Calculated properties

MgAsP [No. 21], +2.25% shear deformation between [001] and [010] by r2SCAN+rVV10 -> median energy of the optical transitions 4.325 eV, energy relative to the unstrained cell 1.096 meV/atom, shear stress 0.690 GPa
Pb2CdSnSe4 [No. 65] by DFT-r2SCAN -> median energy of the optical transitions 2.848 eV
Sr3PbTi2O9 [No. 164], in the Sr3PbSn2O9 lattice by DFT-r2SCAN -> median energy of the optical transitions 5.995 eV
K2PdH3Cl [No. 38] by HSE06+BSE -> median energy of the optical transitions 6.380 eV
AgGaO2 [Pna21], +1.8% shear strain between [001] and [010] by DFT-r2SCAN -> median energy of the optical transitions 6.702 eV, energy relative to the unstrained cell 0.285 meV/atom, shear stress 0.377 GPa
BaAgAsO4 [No. 112], in the BaAgPO4 lattice by DFT-PBEsol -> median energy of the optical transitions 8.624 eV
ordered K0.5Rb0.5UO3 [No. 225], under uniaxial strain of +3% in the [111] direction by DFT-HSE06 (remark: doubtful: the result may have an error that comes from the set-up or the analysis) -> median energy of the optical transitions 10.29 eV
RuAg2O2F4 [No. 12] by DFT-PBEsol -> median energy of the optical transitions 1.729 eV
BaLi4Sb2 [No. 166], +6.75% shear deformation between [0001] and [11-20] by TASK -> median energy of the optical transitions 4.810 eV
Rb2InBiBr6 [Fm-3m], on the lattice of Rb2InBiI6 by MGGAC -> median energy of the optical transitions 5.246 eV
KAgPtF6 [No. 149], +2% biaxial strain parallel to (0001), zero out-of-plane strain by DFT-r2SCAN -> median energy of the optical transitions 7.306 eV, energy relative to the unstrained cell 2.782 meV/atom, mean in-plane stress, positive in tension 1.782 GPa
LiSeAsS [No. 8], +1% equibiaxial strain in (100) by DFT-r2SCAN -> median energy of the optical transitions 1.385 eV
K2HfHF5 [No. 38], at 16 gigapascals by DFT-PBEsol -> median energy of the optical transitions 12.69 eV
SrCrO4 [No. 62] by DFT-r2SCAN -> median energy of the optical transitions 6.130 eV
antifluorite Mg2Ge [Fm-3m], -1% uniaxial strain along [001] by HSE06+BSE -> median energy of the optical transitions 2.845 eV
Zn3Cd5Se4Te4 [Cm] by DFT-PBEsol -> median energy of the optical transitions 4.196 eV
Cs2TlCl5 [No. 107] by TM -> median energy of the optical transitions 8.719 eV
TiSeS4 [No. 10], -1.2% equibiaxial strain in (100) by r2SCAN+D3(BJ) -> median energy of the optical transitions 2.428 eV, energy relative to the unstrained cell 3.456 meV/atom, mean in-plane stress, positive in tension -2.168 GPa
B4BiAsSb2 [No. 38], +1.6% equibiaxial strain in (001) by DFT-r2SCAN -> median energy of the optical transitions 4.654 eV, energy relative to the unstrained cell 5.863 meV/atom, mean in-plane stress, positive in tension 3.314 GPa
HgCN2 [No. 14], -0.5% equibiaxial strain in (001) by r2SCAN+rVV10 -> median energy of the optical transitions 6.603 eV
InAl3AsSb3 [Amm2] by TM -> median energy of the optical transitions 3.601 eV
Sc2VAsO8 [No. 38], +2.25% biaxial strain parallel to (001), zero out-of-plane strain by DFT-PBEsol -> median energy of the optical transitions 6.802 eV, mean in-plane stress, positive in tension 4.882 GPa
GeTiO3 [No. 99] by HLE17 -> median energy of the optical transitions 6.628 eV
NaCdF3 [R3c] by TASK -> median energy of the optical transitions 16.54 eV